Simulation summary

crystal  symmetry  theory  result
ScCrRh4In2  P4/mmm  r²SCAN + spin-orbit coupling  Cr orbital moment for magnetization along the c axis 0.031 μB; orbital moment per Cr atom (M ∥ a) 0.022 μB
CrI3  R-3  r²SCAN + spin-orbit coupling  I orbital moment for magnetization along the c axis 0.021 μB; orbital moment per I atom (M ∥ a) 0.021 μB
KOsCl6  R-3  r²SCAN + spin-orbit coupling  Os orbital moment for magnetization along the c axis -0.019 μB; Cl orbital moment for magnetization along the c axis 0.015 μB; orbital moment per Os atom (M ∥ a) -0.021 μB; orbital moment per Cl atom (M ∥ a) 0.013 μB
MnRh6Al5  Cmmm  r²SCAN + spin-orbit coupling  orbital moment μ_L of Mn for b-axis magnetisation 0.016 μB; Mn orbital moment for magnetization along the c axis 0.018 μB